First-principles data

formula; case; theory; remark; highest filled level relative to the polar Pca21 film's (aligned at the anions) [eV]; lowest empty level relative to the polar Pca21 film's (aligned at the anions) [eV]
HfO2 (polar orthorhombic, No. 29) doped with Y and Nb on 6.25% and 6.25% of the cation sites respectively; coherent with the (001) plane of the polar phase at -2% biaxial strain, in its own most stable orientation, one SQS supercell (Hf28Y2Nb2O64); HSE06 on r2SCAN+rVV10 geometries; not checked against measurements; -0.05; -0.08